MoNi4 on Ge(110) was studied in r2SCAN with HSE06 band edges (remark: this method failed its lab check), where its n-type Schottky barrier height equals 0.57 eV and its p-type Schottky barrier height equals 0.08 eV.